Task: estimate the r2SCAN meta-GGA result for the V_Si–C complex in Ti5Si3 in P63/mcm (C coordinated by 6 Ti, vacancy formation energy included, C from CH4 releasing H2, removed Si referenced to elemental Si) (remark: not checked against measurements).
Answer: energy of solution ΔE_sol (ZPE not included) 3.13 eV and solution energy E_sol including zero-point energy 2.56 eV

Q: What does DD-PBE0 on HSE06 geometries give for gallium at the germanium position neighboring silicon at the germanium position in rutile GeO2 in P42/mnm (charge 0, spin 1/2, about Cs symmetry, nucleus: Ge with 6 O at 1.87 to 1.92 Å, 4.27 Å from the atom with the most spin, mean of 2 alike) (remark: the isotropic part lacks core polarization)?
A: The ⁷³Ge isotropic HF parameter a is 1.80 MHz and the b(⁷³Ge) (hyperfine tensor with A∥ = a + 2b) is -0.10 MHz.

Task: estimate the r2SCAN meta-GGA result for an O vacancy with 2 H atoms added near the interface between SiO2 and the polar faces of GaN (interface 1 between GaN (Ga face, (0001)) and amorphous SiO2, 2.5 Å into the SiO2) (remark: one site in one model; the defect moves or rebonds away from this site; this method missed its lab check).
Answer: length of the Si-H bond, charge +2 1.475 angstrom, harmonic Si-H stretching-mode wavenumber (q = +2) 2244 cm⁻¹, anharmonic Si–H stretching frequency, charge state +2 2176 cm⁻¹, harmonic Si-D bond-stretching wavenumber, charge state q = +2 1614 cm⁻¹ and anharmonically corrected Si-D stretch wavenumber for charge state +2 1579 cm⁻¹

Q: What does ωB97X-D3(BJ) give for the gas-phase protolysis Ti(CH3)2Cp2 + HI → Ti(CH3)Cp2I + CH4?
A: The ΔrS(298 K, 1 bar) is -4.5 J/(mol K) and the zero-point energy correction to the reaction enthalpy is 13.8 kJ/mol.